First-principles data

We ran PET-OMAD-S (machine-learned potential) on an atomically thin sheet of Hf$_{2}$ZrSe$_{4}$S$_{2}$ and found that its energy of mixing from Hf2ZrSe6 and Hf2ZrS6 as such sheets is -1.815 meV/atom.
When a sheet of Hf2ZrSe3S3 is calculated with SevenNet-l3i5 (machine-learned potential) (remark: doubtful: the cell and its end members may not have kept one structure), the energy of mixing from Hf2ZrSe6 and Hf2ZrS6 as such sheets is 1.481 meV/atom.